MoF5 adsorbed on Si-terminated tetragonal MoSi2(112) precovered with 6.5 CH3 per nm², 1.24 nm² cell by rev-vdW-DF2 (remark: the surface itself rearranges; the layer rearranges into a higher form than its reference, and a lower one may exist; the layer has a lower arrangement that the search missed; may include a further rebuilding of the surface) → shortest bond between an Mo atom of the adsorbate and an Mo atom of the surface 2.77 Å, shortest Mo–Si bond length between adsorbate and surface 2.89 Å, shortest F–Si bond length between adsorbate and surface 1.77 Å, length of the longest Mo-F bond within the adsorbed species 2.26 Å
Mo(C6H6)(CO)3 adsorbed on Mo(110) with a precoverage of 9.1 CO nm⁻², simulation cell of 1.75 nm² in the surface plane by rev-vdW-DF2 → shortest bond between an Mo atom of the adsorbate and an Mo atom of the surface 2.84 Å, shortest C–Mo bond length between adsorbate and surface 2.17 Å, shortest O–Mo bond length between adsorbate and surface 2.10 Å, length of the longest Mo-C bond within the adsorbed species 2.43 Å, maximum C-C bond length within the adsorbate 1.42 Å, length of the longest C-O bond within the adsorbed species 1.35 Å